DFT results

BHOC(CF3)(CHC(CF3)(O))(ads) → BOC(CF3)(CHC(CF3)(O))(ads) + H(ads) on Rh(111) by RPBE//rev-vdW-DF2 (remark: not checked against measurements) -> reaction energy (each species adsorbed separately) -0.08 eV